amorphous SiO2 with 4.1 OH per nm², band of the Si-O stretch of OH bonded to Si (mixed with the Si-O stretch of O bonded to Hf and Si; one mode per cell) at the reacting site before the step O-H* + (O)2HfCl2* → (O)3HfCl* + HCl (earlier: HfCl4 binds at O-H and loses Cl as HCl, then the grafted group loses Cl as HCl to another O-H), 1.5 nm² cell | PBEsol (remark: not checked against measurements; one small patch, and a learned potential made the glass) | per-cell infrared absorption intensity for light polarized normal to the surface 2.0 km/mol